Computed values

According to rev-vdW-DF2, solid Sn(iPr-amd)2 (molecular crystal, space group Pbca, Z = 8) (remark: this method missed its lab check on differences between like compounds) has a change in zero-point energy on sublimation of -3.1 kJ/mol.
According to rev-vdW-DF2, solid C12H32N4Si (SMILES CC(C)N[Si](NC(C)C)(NC(C)C)NC(C)C) (molecular crystal, space group C2, 1 formula unit per primitive cell) (remark: this method missed its lab check on differences between like compounds) has a change in zero-point energy on sublimation of -7.5 kJ/mol.
At the rev-vdW-DF2 level, the sublimation Al(tmeda)H3(s) → Al(tmeda)H3(g) (one-dimensional polymer, space group P21/c, primitive-cell Z = 4) (remark: this method missed its lab check on differences between like compounds) shows a change in zero-point energy on sublimation of -7.5 kJ/mol.
At the rev-vdW-DF2 level, the sublimation Cu2(C11H23N2O)2(s) → Cu2(C11H23N2O)2(g) (C11H23N2O has SMILES CC(C)N=C([N-]C(C)C)OC(C)(C)C) (molecular crystal, space group Pbca, Z = 4) (remark: this method missed its lab check on differences between like compounds) shows a change in zero-point energy on sublimation of -4.9 kJ/mol.
At the rev-vdW-DF2 level, solid Ga(C3H9Sb)Cl3 (C3H9Sb has SMILES [CH3][Sb]([CH3])[CH3]) (molecular crystal, space group Pnma, Z = 4) (remark: this method missed its lab check on differences between like compounds) shows a change in zero-point energy on sublimation of -4.3 kJ/mol.
At the rev-vdW-DF2 level, solid Zr(C7H7)(C5H5) (C7H7 has SMILES C1=CC=C[CH-]C=C1) (molecular crystal, space group Pnma, 4 formula units per primitive cell) (remark: this method missed its lab check on differences between like compounds) shows a change in zero-point energy on sublimation of -3.2 kJ/mol.
According to rev-vdW-DF2, solid Nb(NtBu)(NMe2)3 (molecular crystal, space group R-3, 2 formula units per primitive cell, an ordered model of a disordered crystal) (remark: this method missed its lab check on differences between like compounds) has a change in zero-point energy on sublimation of -3.1 kJ/mol.
According to rev-vdW-DF2, solid Al(NMe3)H3 (hypothetical molecular crystal isostructural with the Ga analogue, space group R3m, 1 f.u. per primitive cell) (remark: this method missed its lab check on differences between like compounds; the crystal has an imaginary mode) has a change in zero-point energy on sublimation of -1.7 kJ/mol.
According to rev-vdW-DF2, solid Ru(C5F5)(C5H5) (C5F5 has SMILES Fc1c(F)c(F)[c-](F)c1F) (molecular crystal, space group P21/m, 2 formula units per primitive cell, hypothetical packing copied from the Fe analogue) (remark: this method missed its lab check on differences between like compounds) has a change in zero-point energy on sublimation of -2.6 kJ/mol.
At the rev-vdW-DF2 level, the sublimation 1/2 Cu2(C14H25N2O)2(s) → CuC14H25N2O(g) (C14H25N2O has SMILES COC(=NC1CCCCC1)[N-]C1CCCCC1) (P21/c phase, molecular solid, 2 formula units in each primitive cell) (remark: this method missed its lab check on differences between like compounds) shows a change in zero-point energy on sublimation of -6.2 kJ/mol.
According to rev-vdW-DF2, the sublimation Ti2(OiPr)4Cl4(s) → Ti2(OiPr)4Cl4(g) (molecular crystal, space group P21/c, 2 formula units per primitive cell) (remark: this method missed its lab check on differences between like compounds) has a change in zero-point energy on sublimation of -3.1 kJ/mol.
According to rev-vdW-DF2, solid Al(C7H13N2)(Me)2 (C7H13N2 has SMILES CN=C(C)C=C(C)[N-]C) (molecular crystal, space group Pmmn, 2 formula units per primitive cell) (remark: this method missed its lab check on differences between like compounds) has a change in zero-point energy on sublimation of -4.3 kJ/mol.
According to rev-vdW-DF2, the sublimation 1/2 Ga2(NMe2)4(Me)2(s) → GaC5H15N2(g) (molecular solid with P21/c symmetry, 4-formula-unit primitive cell, idealized ordered version of a disordered crystal) (remark: this method missed its lab check on differences between like compounds) has a change in zero-point energy on sublimation of -5.2 kJ/mol.
At the rev-vdW-DF2 level, solid Ga(PMe3)ClH2 (P21 molecular crystal, primitive cell of 2 formula units) (remark: this method missed its lab check on differences between like compounds) shows a change in zero-point energy on sublimation of -3.4 kJ/mol.
At the rev-vdW-DF2 level, solid Ga2(C11H24Te2)Cl6 (C11H24Te2 has SMILES CC(C)(C)[Te]CCC[Te]C(C)(C)C) (P-1 phase, molecular solid, 2 formula units in each primitive cell) (remark: this method missed its lab check on differences between like compounds) shows a change in zero-point energy on sublimation of -3.6 kJ/mol.
According to rev-vdW-DF2, the sublimation 1/2 Mg2(dmamp)2(acac)2(s) → MgC11H21NO3(g) (molecular solid, space group: P-1, formula units per primitive cell: 1) (remark: this method missed its lab check on differences between like compounds) has a change in zero-point energy on sublimation of -5.8 kJ/mol.
According to rev-vdW-DF2, the sublimation 2 CdI2(s) → Cd2I4(g) (layered structure, space group P-3m1, 1 formula unit per primitive cell) (remark: this method missed its lab check on differences between like compounds) has a change in zero-point energy on sublimation of -1.3 kJ/mol.
At the rev-vdW-DF2 level, the sublimation Be(BH4)2(s) → Be(BH4)2(g) (chain structure, space group I41cd, 8 formula units per primitive cell) (remark: this method missed its lab check on differences between like compounds) shows a change in zero-point energy on sublimation of -9.1 kJ/mol.
According to rev-vdW-DF2, solid Bi(Me)3 (P-1 phase, molecular solid, 2 formula units in each primitive cell) (remark: this method missed its lab check on differences between like compounds) has a change in zero-point energy on sublimation of -1.7 kJ/mol.
According to rev-vdW-DF2, 1/2 Nb2I10(s) → NbI5(g) (molecular solid, space group: P-1, formula units per primitive cell: 1) (remark: this method missed its lab check on differences between like compounds) has a change in zero-point energy on sublimation of -1.2 kJ/mol.
At the rev-vdW-DF2 level, solid C3H9Cl3N2Si (SMILES CN(C)N(C)[Si](Cl)(Cl)Cl) (molecular crystal, space group P21/c, 4 formula units per primitive cell) (remark: this method missed its lab check on differences between like compounds) shows a change in zero-point energy on sublimation of -2.6 kJ/mol.
At the rev-vdW-DF2 level, solid In2(tmeda)(Me)6 (molecular solid, P21/c, 2 f.u. per primitive cell, assumed isostructural with the gallium analogue) (remark: this method missed its lab check on differences between like compounds; the real compound may be bridged, and far less volatile) shows a change in zero-point energy on sublimation of -6.4 kJ/mol.
At the rev-vdW-DF2 level, solid Al(C4H11N)(Me)Cl2 (C4H11N has SMILES CC(C)(C)N) (P212121 molecular crystal, primitive cell of 4 formula units) (remark: this method missed its lab check on differences between like compounds) shows a change in zero-point energy on sublimation of -3.3 kJ/mol.
At the rev-vdW-DF2 level, solid Ge3NH9 (SMILES [GeH3][N]([GeH3])[GeH3]) (molecular solid, P-1, 2 f.u. per primitive cell, assumed isostructural with the silicon analogue) (remark: this method missed its lab check on differences between like compounds) shows a change in zero-point energy on sublimation of -2.6 kJ/mol.